Computed values

| Crystal | Symmetry | System | Functional | Remark | Result |
|---|---|---|---|---|---|
| ordered Hg$_{0.5}$Zn$_{0.5}$Se$_{0.5}$Te$_{0.5}$ | R3m | - | PET-MAD-S 1.6+D3(BJ) (machine-learned potential) | - | min. optical phonon freq. at Γ (imag. as negative) 28.37 cm⁻¹ |
| Sb$_{2}$Se$_{2}$Te | R3m | Bi$_{\mathrm{Te}}$, site fraction 1/7 | PBE+D3(BJ) | - | theoretical maximum gap around the Fermi energy 0.267 eV; theoretical ε(lowest unoccupied) − ε(highest occupied) 0.000 eV |
| CoFe | Cmmm | - | PET-OMat-S (machine-learned potential) | - | formation energy from the elements 0.0 eV/atom |
| KNa$_{2}$AuO$_{2}$ (potassium sodium gold oxide) | Pnnm | (001) surface plane, film 7.9 angstroms in thickness | HSE06@PBE | - | theoretical smallest direct gap 2.549 eV |
| rock-salt TiN | Fm-3m | (110) surface, 5.9 Å film | PET-OMat-S (machine-learned potential) | - | surface energy 2.7 J/m² |
| Al$_{2}$B$_{3}$As$_{4}$P | Cm | - | PBEsol | - | average distance between each P atom and its closest neighbour 2.000 angstrom; average distance between each As atom and its closest neighbour 2.097 angstrom |
| GeSi$_{2}$O$_{6}$ | C2 | N$_{\mathrm{O}}$ (site 3 of 3), with 2.78% nitrogen | AM05 | - | total magnetic moment per cell 1 μB; largest on-site spin moment 0.745 μB |
| Li-Au-Cd compound Li$_{2}$AuCd | Fm$\bar{3}$m | - | r²SCAN | - | N(E) within ~0.4 eV of E$_{F}$ 0.284 states/eV per atom |
| ordered W$_{0.25}$Mo$_{0.75}$N | P$\bar{6}$m2 | H$_{\mathrm{i}}$[0], simulation box of 32 atoms | PBE | - | N(E) within ~0.4 eV of E$_{F}$ 0.403 states/eV per atom |
| ordered WS$_{0.8}$Se$_{0.4}$Te$_{0.8}$ | Cm | - | r2SCAN+D3(BJ) | - | formation energy from the elements -0.5 eV/atom |
| Na4ZrCO6 | C2 | (100) surface, 4.7 Å film | PBE0@PBE | - | theoretical E$_{gap}$ 4.6 eV |
| In$_{2}$CS | R3m | - | PET-OMat-S (machine-learned potential) | - | modulus of rigidity (Hill average) 31.04 GPa; VRH Young's modulus 79.84 GPa; single-crystal elastic constant C11 125.1 GPa; single-crystal elastic constant C12 44.70 GPa; single-crystal elastic constant C13 27.75 GPa; single-crystal elastic constant C33 112.4 GPa |
| TaWN$_{2}$ (tantalum tungsten nitride) | P3m1 | V$_{\mathrm{N}}$[0] (next to 3 Ta and 1 W), in-plane strain: +0.8% biaxial, plane: (0001), cell size: 32 atoms, μ$_{i}$ = μ$_{i}$(pure element) | PET-MAD-S 1.6 (machine-learned potential) | - | energy of formation 2.2 eV |
| B1 ZrN (001) | - | film 9.2 angstroms in thickness | PBE | - | N(E) within ~0.2 eV of E$_{F}$ 0.450 states/eV per atom |
| CdHg$_{2}$S$_{3}$ (cadmium mercury sulfide) | P3m1 | Cu$_{\mathrm{Cd}}$, site fraction 1/4 | PBEsol | doubtful: it includes the strain energy of another functional's geometry | substitution energy 1.5 eV |
| zinc blende Si$_{0.5}$Ge$_{0.5}$ | - | - | GFN1-xTB (tight binding) | - | polycrystalline longitudinal sound velocity 5.953 km/s; transverse acoustic velocity v$_{T}$ in polycrystalline form 3.279 km/s; θ$_{D}$^el 381.8 K |
| GeSb$_{2}$S$_{2}$Te$_{2}$ | R3m | two-dimensional crystal, 1-layer-thick film | rVV10 | - | average nearest-neighbor distance ⟨d$_{NN}$⟩ 2.834 angstrom; thickness between the outermost atoms 10.95 angstrom; lattice parameter along the a axis 4.111 angstrom |
| ordered Zr$_{0.5}$Ti$_{0.5}$N | P4/mmm | Zr$_{\mathrm{Ti}}$[0], 32 atoms per supercell, pure elements as reference | PBE | doubtful: it includes the strain energy of another functional's geometry | energy of formation 0.2 eV |
| ordered Sc$_{0.5}$Al$_{0.5}$BN$_{2}$ | Pm | - | AM05 | - | formation energy from the elements -1.2 eV/atom |
| ordered PtPd$_{3}$Si$_{0.5}$Ge$_{3.5}$ | Cm | - | PET-OMat-S (machine-learned potential) | - | modulus of rigidity (Hill average) 45.88 GPa; VRH Young's modulus 123.1 GPa; highest zone-center phonon frequency of the computed cell 342.9 cm⁻¹; enthalpy of mixing ΔH$_{mix}$ from the Cmc21 end members PtPd$_{3}$Si$_{4}$ and PtPd$_{3}$Ge$_{4}$ 2.895 meV per atom; ν$_{H}$ 0.342; polycrystalline longitudinal sound velocity 4.403 km/s |
| LaO₆RuSr₂ | R3̄, no. 148 | hafnium at the lanthanum position (Hf(La)), 1 out of 4 | PBE | not the ground state; doubtful | total magnetic moment per cell 11 μB |
| Si2GeSn | R3m | Bi substituting for Ge, 1 in 7 | PBE | - | substitution energy 1.3 eV |
| PbSnTe$_{2}$ (lead tin telluride) | R$\bar{3}$m | (11$\bar{2}$0) surface plane, film 9.0 angstroms in thickness | HSE06@PBE | - | valence band maximum below the vacuum level 4.7 eV |
| Ta$_{2}$Nb$_{2}$CN$_{3}$ (11$\bar{2}$0) | P3m1 | film 7.5 angstroms in thickness | PBE | - | surface energy 2.8 J/m² |
| monoclinic Li$_{2}$ZrO$_{3}$ | C2/c | Pb$_{\mathrm{Li}}$ (site 2 of 2), site fraction 1/12 | SCAN | - | total magnetic moment per cell 1 μB; largest on-site spin moment 0.327 μB |
| CuPt-ordered Al$_{0.5}$Ga$_{0.5}$As (11$\bar{2}$0) | - | film 6.0 angstroms in thickness | r²SCAN | doubtful: it includes the strain energy of another functional's geometry | surface energy 0.8 J/m² |
| ordered Si$_{0.5}$Sn$_{0.375}$Ge$_{0.125}$ | Fmm2 | - | PBE | - | K$_{0}$ 58 GPa |
| PbSn4Te5 | I4/mmm | - | PBEsol | doubtful: the gap is so narrow that the bands may be crossed or inverted | theoretical smallest direct gap 0.128 eV |
| Li$_{2}$NbBiO$_{6}$ (lithium niobium bismuth oxide) | R$\bar{3}$ | W$_{\mathrm{Nb}}$, site fraction 1/4 | PBE | - | lattice parameter along the a axis 5.268 angstrom; lattice parameter c 14.57 angstrom; mean dopant–neighbour distance over the 6 closest atoms 1.939 angstrom; lattice volume change on a per-atom basis 0.828 % |
| WO$_{3}$ (tungsten oxide) | Cmcm | H$_{\mathrm{i}}$[0], simulation box of 32 atoms | r²SCAN | - | total magnetic moment per cell 1 μB |
| HfTe$_{2}$ (hafnium telluride) | P$\bar{3}$m1 | two-dimensional crystal, 1-layer-thick film | LDA | - | formation energy from the elements -0.7 eV/atom |
| ordered W$_{0.5}$Mo$_{0.5}$Se$_{2}$ | Pmmn | - | LDA | - | directionally averaged hole effective mass (harmonic mean) 0.910 m_0 |